First-principles data

formula	space group	system	functional	remark	result
GaN	-	N_Ga center, charge +1, spin 1/2, about C3v symmetry, nucleus: Ga with 4 N at 1.91 to 2.04 Å, 2.91 Å from the atom with the most spin, mean of 3 alike	PBEsol on HSE06 geometries	-	nuclear quadrupole coupling constant (NQCC) of gallium-69 26.5 MHz; Voronoi spin population of the atom 0.018 electrons
InGaZnO4	P2/m	vacancy of In, Ga and Zn ordered in rows, charge -1, spin 1, on the In site with 6 O at a mean 2.19 Å, about C2h symmetry, nucleus: Ga with 5 O at 1.86 to 2.21 Å, 3.97 Å from the atom with the most spin, mean of 4 alike	HSE06	this charge is never the stable one	nuclear quadrupole coupling constant (NQCC) of gallium-69 -9.82 MHz; η_EFG 0.36; Voronoi spin population of the atom 0.000 electrons
β-Ga2O3	C2/m	interstitial Ga, charge +2, spin 1/2, about Cs symmetry, nucleus: Ga with 4 O at 1.86 to 2.00 Å and 1 Ga at 2.49 Å, part of the defect, 2.49 Å from the atom with the most spin	PBEsol on HSE06 geometries	this charge is never the stable one	nuclear quadrupole coupling constant (NQCC) of gallium-69 -22.7 MHz; Voronoi spin population of the atom 0.133 electrons